Simulation summary

Crystal; Symmetry; Theory; Theoretical energy gap [eV]
Cd₆S₃Se₂Te; R3m, #160; HSE06 hybrid DFT; 0.78
Rh₂ZnAuBi₈; I4/mmm, #139; HSE06 hybrid DFT; 0.00